First-principles data

wurtzite-derived N2SiZn, Ru_Zn, 25% Ru; PBE0 (remark: doubtful); calculated max. energy gap near EF 1.598 eV; calculated E_gap (HOMO-LUMO) 1.598 eV